r2SCAN on HSE06 geometries gives an interstitial C atom in monoclinic zirconia in P2_1/c (charge +1, spin 1/2, about C1 symmetry, nucleus: Zr with 7 O at 2.07 to 2.37 Å and 1 C at 2.34 Å, 2.34 Å from the atom with the most spin) (remark: this charge is never the stable one; the isotropic part is numerically unsure by about 3 MHz; the isotropic part lacks core polarization; in a test radical the isotropic part was over 25% off the all-electron value) a ⁹¹Zr isotropic hyperfine coupling constant of 12.3 MHz.